According to r²SCAN, a Zn atom (bonded to 5 O at 1.99 to 2.23 Å) in amorphous oxide of Ga and Zn in the atomic ratio 1:2 (melt-quench model no. 4, without defects) (remark: such values missed their lab check; a learned potential made the glass) has a ⁶⁷Zn NQCC (C_Q) of 16.2 MHz and a η (EFG) of 0.34.